Calculated properties

Q: What does HSE06 ΔSCF on r2SCAN+rVV10 geometries give for an O atom (in a molecule with no bond to the surface; bonded to H and C; accepting 2 H bonds from O, donating an H bond to O) of intact adsorbed tBuOH on a-SiO$_{2}$ (4.1 OH/nm²) (adsorbed at a surface density of 0.69 × 10¹⁴ per cm²) (remark: not checked against measurements; one small patch, and a learned potential made the glass; the surface is metastable, as it has a lower form)?
A: The core-level O 1s binding-energy shift (relative to O bonded to H and C in gaseous tBuOH) is 0.44 eV.

Task: estimate the hybrid DFT (HSE06) result for the (Mg$_{Al}$–Li$_{Al}$) defect complex in AlN (charge -1, spin 1, about Cs symmetry, nucleus: Al with 4 N at 1.87 to 1.91 Å, 5.0 Å from the atom with the most spin).
Answer: quadrupole coupling constant C$_{Q}$(²⁷Al) 5.62 MHz, η$_{EFG}$ 0.39, net unpaired spin inside the atomic Voronoi polyhedron 0.000 electrons, site-projected net spin of s character (PAW sphere) -0.003 electrons, p-projected spin magnetization within the atom's PAW sphere -0.005 electrons and integrated d spin density inside the atomic PAW sphere 0.004 electrons

Task: estimate the DFT (r2SCAN) result for TiO$_{2}$ in I4$_{1}$/amd, no. 141 (anatase-type lattice, tensile strain along [100] under uniaxial stress, other stresses relaxed).
Answer: elastic strain energy per atom under a tensile strain of 1% 0.9 meV per atom and elastic strain energy per atom under a tensile strain of 2.5% 5.3 meV per atom

Task: estimate the r2SCAN+rVV10 result for a gain peak (mostly the symmetric C-H stretch of CH3 bonded to C) in the infrared difference spectrum (after less before, reacting groups only, field normal to the surface, 20 cm-1 line width) of the step Si-H* + Hf(MeCp)2Me(OMe) → Si-Hf(MeCp)2(OMe)* + CH4 on Si(100)-(2×1), with one H on each dimer atom (1.2 nm² cell) (remark: not checked against measurements; the product may have lower forms).
Answer: increase in infrared intensity per cell (equivalent single line of the same height) 30 km/mol

Q: What does HSE06 on r2SCAN geometries give for an O atom (bonded to 3 Ga at 1.83 to 2.00 Å) in a-In–Ga–Zn–O with cation ratio In:Ga:Zn = 1:3:2 (undefected host, quenched structure no. 6) (remark: such values missed their lab check; a learned potential made the glass)?
A: The ¹⁷O C_Q is 3.98 MHz.

Task: estimate the r2SCAN+rVV10 with HSE06 band edges result for the point defect Pb$_{In}$ in InSb (growth conditions chosen to minimise the dopant's formation energy, chemical potentials of -0.07 eV (Pb) and -0.41 eV (In) referenced to the elements) (remark: an unsure finite-size correction; not checked against measurements).
Answer: ΔE$_{f}$(q = +1) with the Fermi energy at the VBM 0.23 eV, ΔE$_{f}$(q = -1) with the Fermi energy at the VBM 1.74 eV and defect formation energy with E$_{F}$ halfway between the VBM and CBM 0.41 eV

Task: estimate the LAK on r2SCAN geometries result for SiGe (F-43m) with V on 1.56% of the Ge sites (3.7×10²⁰ cm⁻³) (ordered alloy, periodic array of neutral dopants, at the undoped r2SCAN lattice, no spin-orbit coupling) (remark: not checked against measurements).
Answer: VBM shift upon doping, with host-core alignment -0.019 eV, Bloch spectral weight of the VB edge 93 %, proportion of the VBM wavefunction residing on V 6.6 %, difference in valence band edge energy between spin channels (minority minus majority) 0.061 eV, doping-induced conduction band edge shift (aligned at the host cores) 0.027 eV and CBM spectral weight 90 %

Task: estimate the rev-vdW-DF2 result for the reaction Ru(CH2CHCHCH2)(PhEt)* → Ru(CH2CHCHCH)(PhEt)* + H* on Ru(10-15) precovered with 11.8 H per nm² (1.69 nm² cell, PhEt: ethylbenzene) (remark: this method missed its lab check on clean surfaces' barriers; an adsorbate's ring lies on the surface, and has nearly left its metal; the barrier may be too low, as DFT didn't follow the whole path).
Answer: intrinsic activation energy of the surface step, from the adsorbed reactant 0.66 eV

Task: estimate the r2SCAN ΔSCF on HSE06 geometries result for an O atom (bonded to 2 Zr at 1.90 to 2.00 Å with an angle of 120°; 2.4 Å from the defect's centre; 0.2 Å into the amorphous SiO2 from the interface) at interstitial H (charge -1; 2.5 Å into the amorphous SiO2 from the interface) in a stack of amorphous SiO$_{2}$ capped with amorphous ZrO$_{2}$ (remark: atoms' shifts narrowly missed their lab check; one small model of the interface).
Answer: O 1s core-level shift (CLS) referenced to the same atom in the defect-free cell -1.76 eV

Q: What does LAK on r2SCAN geometries give for F-43m 3C-SiC with Mn impurities filling 3.12% of the C sites (N_Mn = 1.5×10²¹ cm⁻³) (periodic array of neutral dopants, undoped r2SCAN lattice, site symmetry m, no SOC) (remark: not checked against measurements; another form is close in energy, and other methods may prefer it; the valence band edge is ill-defined)?
A: The calculated Ē_IB,maj − E$_{VBM}$ of the lowest in-gap impurity band is 0.07 eV, the calculated lower band edge of the lowest impurity band in the majority-spin channel inside the gap, above the valence-band top is -0.01 eV, the calculated top of the lowest majority-spin impurity-derived gap band above E$_{v}$ is 0.20 eV, the occupation of the lowest in-gap majority-spin impurity band is 100 %, the Mn-projected weight of the lowest spin-majority gap impurity band is 51 % and the share of the lowest majority-spin impurity band in the gap residing on Mn's neighboring atoms is 10 %.

Task: estimate the LAK on r2SCAN geometries result for an O atom (bonded to 2 In and 1 Zn; 3.57 Å from the defect) at interstitial H (charge -1; as a hydroxyl; nearest metals Zn at 2.6 Å, In at 2.6 Å, In at 2.9 Å, In at 2.9 Å and In at 3.0 Å) in amorphous In-Ga-Zn oxide (In:Ga:Zn = 2:1:2) (remark: such values missed their lab check; a learned potential made the glass; it may ionize in a larger cell; metals trap two of the electrons, and in HSE06 such forms are almost never as stable as charge +1).
Answer: ¹⁷O C_Q 3.97 MHz

Q: What does PBEsol ΔSCF on r2SCAN+rVV10 geometries give for a surface Hf atom (bonded to 6 O, and to N of the adsorbate; 1.8 Å below the adsorbate-free surface's top heavy atom; one of 2 alike) beside the adsorbed product of the step O-H* + Sn(NMe2)4 → O-Sn(NMe2)3* + HNMe2 on hydroxylated m-HfO$_{2}$($\bar{1}$11) with terminal and bridging OH coverages of 2.3 and 2.3 nm⁻² (adsorbed at a surface density of 0.76 × 10¹⁴ per cm²) (remark: its lab check passed, but had no case like this; the product may have lower forms; less sure, as electrons probably drifted into a level that the hole pulls down; less sure for a transition metal in a compound)?
A: The ΔBE(Hf 4f7/2) vs. the substrate peak is 0.04 eV.

Task: estimate the HISS result for an interfacial N dangling bond backed by two Si and one Ga, with H added, in Si$_{3}$N$_{4}$ on the polar faces of Al$_{0.25}$Ga$_{0.75}$N (interface 1, a-Si$_{3}$N$_{4}$ on the metal face of Al$_{0.25}$Ga$_{0.75}$N(0001), 1.3 Å into the Si$_{3}$N$_{4}$) (remark: one site in one model; the carrier is trapped on other atoms nearby; a lower structure may be missing; a form with H as a separate proton is probably lower; not checked against measurements).
Answer: H binding energy at fixed charge state q = 0 (free-atom reference, positive = bound) 4.54 eV

Q: What does DFT (r2SCAN) give for Sc on Ga's site in CuAu-I ordered InGaAs2 in P-4m2 (In and Ga in alternate (001) planes (the real alloy is mostly random), charge 0, atom: Ga with 4 As at 2.45 to 2.48 Å, 4.2 Å from the defect)?
A: The ground-state Bader charge of Ga is 0.69 e and the defect-induced change in the Bader charge on gallium is 0.01 e.

Task: estimate the transition-state theory with Eckart tunneling on PW6B95-D3(BJ)//ωB97X-D3(BJ) result for the gas-phase silylation Ni(Me-amd)2 + SiH4 → Ni(Me-amd)(SiH3) + HMe-amd (HMe-amd: N,N'-dimethylacetamidine, Me-amd: N,N'-dimethylacetamidinate) (remark: not checked against measurements; needs a change of spin, so may be far slower).
Answer: log₁₀ k$_{∞}$ at 100 °C (triplet PES, k$_{∞}$ in cm³ molec⁻¹ s⁻¹) -24.3, log₁₀ k$_{∞}$ at 200 °C (triplet PES, k$_{∞}$ in cm³ molec⁻¹ s⁻¹) -21.7, log₁₀ k$_{∞}$ at 300 °C (triplet PES, k$_{∞}$ in cm³ molec⁻¹ s⁻¹) -19.9 and log₁₀ k$_{∞}$ at 400 °C (triplet PES, k$_{∞}$ in cm³ molec⁻¹ s⁻¹) -18.6

Q: What does DFT (r2SCAN) give for N on O's site in amorphous Ga-Zn oxide (Ga:Zn = 2:1) (mean over sites, Fermi level at the conduction band minimum, against ½N2 and ½O2) (remark: a learned potential made the glass; not checked against measurements, and a related check on crystals missed; a single hole may be bound too weakly)?
A: The formation energy in charge state 0 is 4.49 eV.

Task: estimate the HISS result for interstitial oxygen near the interface between amorphous HfO$_{2}$ and the underlying amorphous In$_{3}$GaZn$_{2}$O$_{8}$ (5.1 Å from interface 1 in a-HfO$_{2}$, coordinated by 2 Hf and 1 O in the 0 charge state and by 3 Hf in the -2 charge state) (remark: one site in one model; includes a wider rearrangement of the stack; the same calculation in HSE06 missed its lab check).
Answer: spacing of the (q/q−1) and (q+1/q) charge transition levels, U_eff = ε(q/q−1) − ε(q+1/q), at q = -1 -0.49 eV

Task: estimate the LAK on r2SCAN geometries result for an H atom (neighbours Zn at 1.61 Å (which has 3 O); nearest O at 2.52 and 2.79 Å; H at 1.54 Å) at two interstitial H from a split H2 (charge 0; as one H on metal and a hydroxyl; the metals nearest to either H are Zn at 1.6 Å, Zn at 2.4 Å, Zn at 2.4 Å, Zn at 2.5 Å and In at 2.6 Å) in In-Zn-O in the amorphous phase (In:Zn at. ratio 1:2) (remark: such values missed their lab check, which had only other elements; a learned potential made the glass).
Answer: ²H quadrupole coupling C_Q (eQV_zz/h) 0.055 MHz and quadrupolar asymmetry 0.24

Task: estimate the ωB97M-V//r2SCAN+rVV10 result for the reaction Mg(dmae)* + F* → Mg vacancy + MgF(dmae)(g) (dmae = 2-dimethylaminoethoxide) at a top Mg atom (originally bonded to 5 F) on MgF$_{2}$(110) surface (surface area of 1.58 nm² per cell) (remark: not checked against measurements).
Answer: etch product desorption energy 6.40 eV

Task: estimate the one-shot HSE06 on r2SCAN+rVV10 orbitals and geometries result for an unsupported 10-cation-layer slab model of the rutile (P42/mnm) GeO$_{2}$ (001) surface (2×2 surface unit cell, area 78 Å², HF adsorbed on both sides, 4 on each) (remark: not checked against measurements).
Answer: specific surface energy (mean of both faces, relative to the crystal and free HF at 0 K) 0.37 J/m^2, energy with respect to bulk rutile (P42/mnm) and gas-phase HF at 0 K 89.3 meV per cation and integral adsorption energy per HF, starting from the uncovered film (negative for exothermic uptake) -2.194 eV

Q: What does LAK on r2SCAN geometries give for an O atom (bonded to 1 Ga and 2 Zn; 2.93 Å from the defect) at an O vacancy with one H 2.2 Å away (charge -1; as H on metal; the missing O was bonded to 1 Ga and 2 Zn; the metals nearest to the vacant site are In at 1.6 Å, In at 1.8 Å, Ga at 2.5 Å, Zn at 2.6 Å and Zn at 3.2 Å) in amorphous In-Ga-Zn oxide (In:Ga:Zn = 2:1:3) (remark: such values missed their lab check; a learned potential made the glass; the structure isn't a minimum in HSE06; metals trap two of the electrons, and in HSE06 such forms are almost never as stable as charge +1; includes a lasting rearrangement of the glass)?
A: The ¹⁷O C_Q is 3.78 MHz.

Q: What does RPBE//r2SCAN+rVV10 give for the reaction HBr(g) → Br(surface) + 1/2 H2(g) on initially bare Pd(111), after adsorbing 3.8 Br per nm² (0.79 nm² cell) (remark: r2SCAN+rVV10 missed its lab check; its electronic state is in doubt; r2SCAN+rVV10's magnetism here may be an artefact)?
A: The cumulative average reaction energy up to this coverage, starting from zero is -0.79 eV.

Task: estimate the hybrid DFT (HSE06) result for the (Ge$_{Zr}$–C$_{O}$) defect complex in baddeleyite (ZrO$_{2}$) (charge state -1, total spin 1/2, O site with CN = 4 (avg. O–Zr 2.21 Å), point group ≈ C1) (remark: this charge is never the stable one).
Answer: total spin population on the C atoms 0.73 electrons, total spin population on the Ge atoms 0.00 electrons, total spin population on the O atoms 0.17 electrons and total spin population on the Zr atoms 0.10 electrons

Task: estimate the r2SCAN ΔSCF result for an O atom (neighbours Ga at 1.88 Å (which has 4 O), Zn at 2.00 Å (4 O), In at 2.21 Å (6 O), Zn at 2.35 Å (4 O)) in a-In–Ga–Zn–O with cation ratio In:Ga:Zn = 1:1:4 (undefected host, quenched structure no. 6) (remark: not checked against measurements; a learned potential made the glass).
Answer: O 1s core-level shift (CLS) from the mean O binding energy in the pristine film 0.37 eV

Q: What does HSE06 on r2SCAN+rVV10 geometries give for cation-deficient rocksalt Zn$_{0.67}$Mg$_{0.33}$O with 4.17% Ti and 4.17% compensating vacancies on the cation sublattice (relaxed lattice parameters and positions (zero stress), one Zn$_{28}$Mg$_{16}$Ti$_{2}$O$_{48}$ SQS, no configurational averaging) (remark: not checked against measurements)?
A: The valence-band-edge shift from the wurtzite phase, referenced to the anions is 0.18 eV and the conduction band minimum relative to that of the wurtzite phase, anion-aligned is 0.56 eV.

Q: What does BEEF-vdW on rev-vdW-DF2 geometries give for an ordered monolayer of the silanetriol C4H12O3Si (O-H* + R-Si(OH)3 → O-Si(OH)2R* + H2O, R = butyl) on 4H-SiC(0001) surface with 1 ML OH (one per outermost Si atom) (4.07 molecules/nm², 1 per cell) (remark: this kind of calculation missed its lab check; on the hexagonally stacked one of this polytype's two terraces; such changes were mostly too negative; the silanes aren't cross-linked; the uncoated slab has two close forms, which differ in work function)?
A: The surface-dipole contribution to the work function change on coating (vacuum-level step, no band bending) is 0.82 eV.

Q: What does DD-r2SCAN give for Zn on Si's site in zinc-blende SiGe in F-43m (an ordered alloy, net spin 1 μB at charge -1 and 0 μB at charge -2) (remark: from an extrapolated curve; such barriers missed their lab check, and real ones can be far lower)?
A: The ΔE$_{b}$ for hole capture, q = -2 (classical, from potential energy curves along the configuration coordinate) is 1.31 eV.

Q: What does rev-vdW-DF2 give for cyclo[C(CH$_{3}$)(SiH)CHCHCHCH]* → cyclo[C(CH$_{3}$)(Si)CHCHCHCH]* + H* on the Si-terminated ZrSi$_{2}$(021) surface (axes c < a < b)?
A: The d$_{TS}$(Si-H), breaking bond is 2.09 Å, the magnitude of the imaginary frequency at the transition state in the rigid-slab approximation is 741 cm-1, the Bader charge on the adsorbate in the transition state (net) is -0.43 e and the change in forward activation energy on including zero-point energy is -0.07 eV.

Q: What does binary-encounter-Bethe (BEB) theory on G0W0 levels//ωB97X-D3(BJ) give for gaseous BO2 (name: boron dioxide) (remark: this method missed its lab check)?
A: The σ$_{max}$ (total electron-impact ionization) is 4.40 Å².

Task: estimate the PBEsol on HSE06 geometries result for the (W$_{Hf}$–N$_{O}$) defect complex in ordered Hf$_{0.5}$Zr$_{0.5}$O$_{2}$ in Pc, no. 7 (polar orthorhombic phase, Hf and Zr in alternate (001) planes, charge -1, spin 1, on the O site with 2 Hf and 2 Zr at a mean 2.19 Å, about C1 symmetry, nucleus: Zr with 6 O at 2.11 to 2.33 Å and 1 N at 2.18 Å, 3.35 Å from the atom with the most spin) (remark: not checked against measurements).
Answer: e²qQ/h (⁹¹Zr) 28.6 MHz

Q: What does TASK give for interstitial oxygen near the interface between amorphous HfO$_{2}$ and the underlying amorphous InGaZnO$_{4}$ (3.2 Å into the amorphous HfO2 from interface 2, bonded to 1 Hf + 1 O at charge +2, bonded to 1 Ga + 2 In + 1 Zn at charge -2) (remark: one site in one model; one charge is only metastable; the glass itself may hold the carrier; the defect moves or rebonds away from this site; its depth differs with its charge; the same calculation in HSE06 missed its lab check)?
A: The ε(+1/0) − E$_{VBM}$, a-InGaZnO$_{4}$ is -0.28 eV.

Task: estimate the r2SCAN on r2SCAN+rVV10 geometries result for one triplet O2 molecule in glassy GeSe$_{2}$ (most stable site in a single supercell, center 3.42 Å from the nearest unperturbed host atom, shortest guest–host distance d(O–Se) = 3.30 Å) (remark: not checked against measurements; a learned potential made the glass; the search can miss sites where the gas takes an electron or reacts).
Answer: binding energy of the dissolved species in the host (free gas as zero, negative if bound) -0.07 eV